Simulation summary

1. Ir3Si [I4/mcm], face: (1 0 1), rich: Si: DFT-r2SCAN surface formation energy of the most stable termination of the (101) facet at the upper limit of the silicon chemical potential 2.46 J m-2, Φ of the (101) surface (lowest-energy termination, Si-rich limit) 5.09 eV